Relaxed structures from a DFT study of the reaction N2H4* → 2 NH2* on Mo(321) precovered with 3.0 (CH3)3CN per nm²

They can include metastable forms and reference structures, such as a clean host or a free molecule. Learned potentials proposed many of the starting structures, and made any amorphous part.

A slab (C20H45Mo99N5), relaxed in rev-vdW-DF2 with the first 45 atoms held:
169
Lattice="13.6343 0 0 -5.9991 12.2436 0 0 0 27.5" pbc="T T F"
Mo 0 0 6
Mo 2.363 1.36 6
Mo 4.727 2.721 6
Mo 7.09 4.081 6
Mo 9.453 5.442 6
Mo -1.818 6.802 6
Mo 0.545 8.162 6
Mo 2.909 9.523 6
Mo 5.272 10.883 6
Mo 9.271 0.291 6.841
Mo 11.635 1.652 6.841
Mo 0.364 3.012 6.841
Mo 2.727 4.373 6.841
Mo 5.09 5.733 6.841
Mo 7.453 7.093 6.841
Mo -3.818 8.454 6.841
Mo -1.454 9.814 6.841
Mo 0.909 11.175 6.841
Mo 4.908 0.583 7.683
Mo 7.272 1.943 7.683
Mo 9.635 3.304 7.683
Mo -1.636 4.664 7.683
Mo 0.727 6.025 7.683
Mo 3.09 7.385 7.683
Mo 5.454 8.745 7.683
Mo 7.817 10.106 7.683
Mo -3.454 11.466 7.683
Mo 0.545 0.875 8.525
Mo 2.909 2.235 8.525
Mo 5.272 3.595 8.525
Mo 7.635 4.956 8.525
Mo 9.998 6.316 8.525
Mo -1.272 7.677 8.525
Mo 1.091 9.037 8.525
Mo 3.454 10.397 8.525
Mo 5.817 11.758 8.525
Mo 9.817 1.166 9.366
Mo 12.18 2.526 9.366
Mo 0.909 3.887 9.366
Mo 3.272 5.247 9.366
Mo 5.636 6.608 9.366
Mo 7.999 7.968 9.366
Mo -3.272 9.328 9.366
Mo -0.909 10.689 9.366
Mo 1.454 12.049 9.366
Mo 3.074 0.108 10.235
Mo 5.459 1.47 10.212
Mo 7.811 2.832 10.201
Mo 10.18 4.19 10.201
Mo -1.101 5.565 10.2
Mo 1.278 6.915 10.224
Mo 3.65 8.277 10.216
Mo 5.996 9.631 10.233
Mo -5.256 10.989 10.217
Mo 5.839 4.507 11.049
Mo -3.055 7.208 11.043
Mo 12.397 0.412 11.081
Mo 1.111 1.763 11.09
Mo 3.473 3.132 11.077
Mo 8.213 5.868 11.055
Mo -0.699 8.567 11.068
Mo 1.677 9.939 11.074
Mo 4.024 11.311 11.086
Mo 1.44 4.781 11.822
Mo 8.007 0.703 11.917
Mo 10.368 2.103 11.858
Mo -0.886 3.441 11.897
Mo 3.81 6.152 11.913
Mo 6.189 7.506 11.903
Mo 8.566 8.857 11.899
Mo -2.716 10.206 11.93
Mo -0.367 11.568 11.855
Mo 6.018 2.324 12.735
Mo 10.736 5.102 12.742
Mo 6.625 10.504 12.748
Mo 3.744 0.965 12.762
Mo 8.378 3.723 12.75
Mo -0.51 6.433 12.769
Mo 1.854 7.757 12.753
Mo 4.2 9.143 12.865
Mo -4.681 11.87 12.929
Mo 3.959 3.956 13.433
Mo 12.788 1.284 13.514
Mo 1.622 2.599 13.523
Mo 6.341 5.313 13.458
Mo 8.697 6.702 13.465
Mo -2.553 8.045 13.55
Mo -0.122 9.445 13.455
Mo 2.098 10.822 13.528
Mo 4.553 12.112 13.518
Mo 10.842 2.896 14.204
Mo -0.331 4.309 14.22
Mo 8.594 1.609 14.296
Mo 1.943 5.547 14.324
Mo 4.365 6.817 14.347
Mo 6.744 8.315 14.255
Mo -4.595 9.584 14.32
Mo -2.036 10.963 14.271
Mo 6.205 0.211 14.392
N 0.894 0.923 14.59
N 3.868 10.416 14.561
N -2.814 9.264 15.329
N 7.259 1.276 15.736
N 3.174 6.128 15.795
H 6.171 9.841 15.764
H -1.101 7.204 16.021
H 5.16 8.318 16.028
C 4.059 10.234 16.027
H 7.096 11.502 16.043
H 3.076 0.095 16.061
C 1.003 0.762 16.068
H 2.871 1.851 16.137
H 6.229 3.72 16.072
H 2.595 8.623 16.148
H -4.873 10.826 16.174
H -0.321 8.783 16.311
C 5.309 9.391 16.314
H 5.154 12.114 16.286
C 2.455 0.901 16.501
H 12.733 1.739 16.53
H 0.492 2.85 16.467
H 7.939 3.798 16.542
H 10.053 6.908 16.495
H 1.937 10.254 16.462
C -5.553 11.649 16.494
H 3.396 12.233 16.519
C 2.805 9.591 16.625
C -1.1 8.089 16.68
C -2.47 8.777 16.697
C 4.272 11.598 16.698
H 4.841 1.639 16.778
C 0.167 1.842 16.782
C 6.948 3.433 16.858
H 2.397 3.797 16.9
H 4.173 3.907 16.868
C 6.968 1.905 17.037
C 3.157 5.795 17.231
C -3.534 7.776 17.173
H 9.101 8.243 17.191
H 0.982 5.762 17.328
H -1.652 10.692 17.331
C 3.268 4.272 17.372
H 5.58 9.386 17.381
C 5.608 1.409 17.529
H 5.287 6.191 17.481
H 2.56 0.846 17.596
H -5.631 11.568 17.591
H 5.634 0.318 17.681
H 9.036 1.877 17.745
H -0.82 7.767 17.696
H 2.924 9.444 17.712
C -2.401 9.96 17.673
H 6.669 3.931 17.801
H 1.694 7.334 17.768
H -3.371 10.468 17.762
H 4.407 11.482 17.787
H 0.284 1.765 17.875
C 1.824 6.247 17.85
C 4.333 6.449 17.969
H 4.23 7.541 17.99
C 8.04 1.549 18.078
H -3.3 7.417 18.188
H 8.065 0.465 18.263
H 3.305 3.972 18.433
H 5.319 1.886 18.48
H -2.106 9.609 18.674
H 1.78 5.968 18.915
H 7.81 2.055 19.029
H 4.37 6.094 19.011
